Computed values

[detailed balance with unit sticking on r2SCAN+rVV10//rev-vdW-DF2] BH2OC(CH3)(CHC(CH3)(O)) on the (211) surface of iridium (remark: the same calculation in rev-vdW-DF2 missed its lab check on binding energies; a bond is so stretched that an adsorbate may be little more than its pieces; some starts fell apart, so it may be short-lived): base-10 logarithm of the desorption rate constant in s⁻¹ at 200 °C = -16.5, base-10 logarithm of the desorption rate constant in s⁻¹ at 300 °C = -10.5, base-10 logarithm of the desorption rate constant in s⁻¹ at 400 °C = -6.3
[detailed balance with unit sticking on rev-vdW-DF2] c-CH(CH3)CH2CH2CH2CH2/Ru(0001) (remark: this method missed its lab check on binding energies): base-10 logarithm of the desorption rate constant in s⁻¹ at 200 °C = 8.5, base-10 logarithm of the desorption rate constant in s⁻¹ at 300 °C = 9.9, base-10 logarithm of the desorption rate constant in s⁻¹ at 400 °C = 10.9
[detailed balance with unit sticking on RPBE//rev-vdW-DF2] MoOBr3 adsorbed on Si-terminated tetragonal MoSi2(112) (remark: the same calculation in rev-vdW-DF2 missed its lab check on binding energies; some starts fell apart, so it may be short-lived): base-10 logarithm of the desorption rate constant in s⁻¹ at 200 °C = -0.9, base-10 logarithm of the desorption rate constant in s⁻¹ at 300 °C = 2.6, base-10 logarithm of the desorption rate constant in s⁻¹ at 400 °C = 5.0
[detailed balance with unit sticking on r2SCAN+rVV10//rev-vdW-DF2] adsorbed MoOBr2 on Mo(110) (remark: the same calculation in rev-vdW-DF2 missed its lab check on binding energies; some starts fell apart, so it may be short-lived): base-10 logarithm of the desorption rate constant in s⁻¹ at 200 °C = -39.8, base-10 logarithm of the desorption rate constant in s⁻¹ at 300 °C = -29.7, base-10 logarithm of the desorption rate constant in s⁻¹ at 400 °C = -22.6
[detailed balance with unit sticking on r2SCAN+rVV10//rev-vdW-DF2] CO on Al/Co-terminated CoAl(110) (remark: the same calculation in rev-vdW-DF2 missed its lab check on binding energies; the slab's lower magnetic state isn't used): base-10 logarithm of the desorption rate constant in s⁻¹ at 200 °C = -10.3, base-10 logarithm of the desorption rate constant in s⁻¹ at 300 °C = -5.8, base-10 logarithm of the desorption rate constant in s⁻¹ at 400 °C = -2.6
[detailed balance with unit sticking on optB88-vdW//rev-vdW-DF2] Al(N(CH3)2)(CH3)2 adsorbed on Al-terminated γ-TiAl(110) (remark: the same calculation in rev-vdW-DF2 missed its lab check on binding energies; some starts fell apart, so it may be short-lived): base-10 logarithm of the desorption rate constant in s⁻¹ at 200 °C = 1.6, base-10 logarithm of the desorption rate constant in s⁻¹ at 300 °C = 4.7, base-10 logarithm of the desorption rate constant in s⁻¹ at 400 °C = 6.9
[detailed balance with unit sticking on rev-vdW-DF2] Al(CH3)2Cp adsorbed on Al-terminated Al3Ta(110) (remark: this method missed its lab check on binding energies; some starts fell apart, so it may be short-lived): base-10 logarithm of the desorption rate constant in s⁻¹ at 200 °C = 3.7, base-10 logarithm of the desorption rate constant in s⁻¹ at 300 °C = 6.4, base-10 logarithm of the desorption rate constant in s⁻¹ at 400 °C = 8.2
[detailed balance with unit sticking on rev-vdW-DF2] CH3CH(CH3)NCH2 adsorbed on Ni/Si-terminated NiSi(010) (axes b < a < c) (remark: this method missed its lab check on binding energies): base-10 logarithm of the desorption rate constant in s⁻¹ at 200 °C = -7.7, base-10 logarithm of the desorption rate constant in s⁻¹ at 300 °C = -3.2, base-10 logarithm of the desorption rate constant in s⁻¹ at 400 °C = -0.1
[detailed balance with unit sticking on rev-vdW-DF2] AlCpI2 adsorbed on Al/Rh-terminated RhAl(110) (remark: this method missed its lab check on binding energies; some starts fell apart, so it may be short-lived): base-10 logarithm of the desorption rate constant in s⁻¹ at 200 °C = -14.1, base-10 logarithm of the desorption rate constant in s⁻¹ at 300 °C = -8.3, base-10 logarithm of the desorption rate constant in s⁻¹ at 400 °C = -4.2
[detailed balance with unit sticking on rev-vdW-DF2] CH4 adsorbed on Si-terminated MnP-type RhSi(011) (axes b < a < c) (remark: this method missed its lab check on binding energies): base-10 logarithm of the desorption rate constant in s⁻¹ at 200 °C = 11.3, base-10 logarithm of the desorption rate constant in s⁻¹ at 300 °C = 11.4, base-10 logarithm of the desorption rate constant in s⁻¹ at 400 °C = 11.4
[detailed balance with unit sticking on r2SCAN+rVV10//rev-vdW-DF2] Rh(hfac)(CO)2 adsorbed on Rh(211), hfac: hexafluoroacetylacetonate (remark: the same calculation in rev-vdW-DF2 missed its lab check on binding energies; the slab's lower magnetic state isn't used): base-10 logarithm of the desorption rate constant in s⁻¹ at 200 °C = -31.8, base-10 logarithm of the desorption rate constant in s⁻¹ at 300 °C = -23.1, base-10 logarithm of the desorption rate constant in s⁻¹ at 400 °C = -17.1
[detailed balance with unit sticking on r2SCAN+rVV10//rev-vdW-DF2] HI adsorbate on Mo3Si(110), Si-terminated (remark: the same calculation in rev-vdW-DF2 missed its lab check on binding energies; some starts fell apart, so it may be short-lived): base-10 logarithm of the desorption rate constant in s⁻¹ at 200 °C = 9.4, base-10 logarithm of the desorption rate constant in s⁻¹ at 300 °C = 10.3, base-10 logarithm of the desorption rate constant in s⁻¹ at 400 °C = 10.9
[detailed balance with unit sticking on rev-vdW-DF2] ring fragment cyclo[CH2CH2CH2CH2CH2CH2] bound to the Si-terminated (111) surface of C54-type TiSi2 (remark: this method missed its lab check on binding energies): base-10 logarithm of the desorption rate constant in s⁻¹ at 200 °C = 11.0, base-10 logarithm of the desorption rate constant in s⁻¹ at 300 °C = 11.7, base-10 logarithm of the desorption rate constant in s⁻¹ at 400 °C = 12.1
[detailed balance with unit sticking on optB88-vdW//rev-vdW-DF2] adsorbed I atom on the Si-terminated HfSi(210) surface (b < c < a) (remark: the same calculation in rev-vdW-DF2 missed its lab check on binding energies): base-10 logarithm of the desorption rate constant in s⁻¹ at 200 °C = -17.4, base-10 logarithm of the desorption rate constant in s⁻¹ at 300 °C = -11.9, base-10 logarithm of the desorption rate constant in s⁻¹ at 400 °C = -8.1
[detailed balance with unit sticking on optB88-vdW//rev-vdW-DF2] SiO adsorbate on RuAl(100), Al-terminated (remark: the same calculation in rev-vdW-DF2 missed its lab check on binding energies): base-10 logarithm of the desorption rate constant in s⁻¹ at 200 °C = -9.5, base-10 logarithm of the desorption rate constant in s⁻¹ at 300 °C = -4.9, base-10 logarithm of the desorption rate constant in s⁻¹ at 400 °C = -1.8
[detailed balance with unit sticking on RPBE//rev-vdW-DF2] WOI3 adsorbed on Si-terminated t-WSi2(112) (remark: the same calculation in rev-vdW-DF2 missed its lab check on binding energies; the surface itself rearranges; some starts fell apart, so it may be short-lived): base-10 logarithm of the desorption rate constant in s⁻¹ at 200 °C = 0.9, base-10 logarithm of the desorption rate constant in s⁻¹ at 300 °C = 4.1, base-10 logarithm of the desorption rate constant in s⁻¹ at 400 °C = 6.3
[detailed balance with unit sticking on r2SCAN+rVV10//rev-vdW-DF2] CO2 adsorbed on Si-terminated TaSi2(10-12) (remark: the same calculation in rev-vdW-DF2 missed its lab check on binding energies; the surface itself rearranges; some starts fell apart, so it may be short-lived): base-10 logarithm of the desorption rate constant in s⁻¹ at 200 °C = 8.6, base-10 logarithm of the desorption rate constant in s⁻¹ at 300 °C = 10.0, base-10 logarithm of the desorption rate constant in s⁻¹ at 400 °C = 11.0
[detailed balance with unit sticking on rev-vdW-DF2] adsorbed CH3CH2CH2CH3 on W(110) (remark: this method missed its lab check on binding energies): base-10 logarithm of the desorption rate constant in s⁻¹ at 200 °C = 10.8, base-10 logarithm of the desorption rate constant in s⁻¹ at 300 °C = 11.6, base-10 logarithm of the desorption rate constant in s⁻¹ at 400 °C = 12.2
[detailed balance with unit sticking on optB88-vdW//rev-vdW-DF2] adsorbed BI3 on Cu(111) (remark: the same calculation in rev-vdW-DF2 missed its lab check on binding energies; some starts fell apart, so it may be short-lived): base-10 logarithm of the desorption rate constant in s⁻¹ at 200 °C = -2.6, base-10 logarithm of the desorption rate constant in s⁻¹ at 300 °C = 0.6, base-10 logarithm of the desorption rate constant in s⁻¹ at 400 °C = 2.8
[detailed balance with unit sticking on r2SCAN+rVV10//rev-vdW-DF2] SiI4 adsorbate on NiSi2(111), Si-terminated (remark: the same calculation in rev-vdW-DF2 missed its lab check on binding energies; an adsorbate has partly split): base-10 logarithm of the desorption rate constant in s⁻¹ at 200 °C = 8.8, base-10 logarithm of the desorption rate constant in s⁻¹ at 300 °C = 10.0, base-10 logarithm of the desorption rate constant in s⁻¹ at 400 °C = 10.8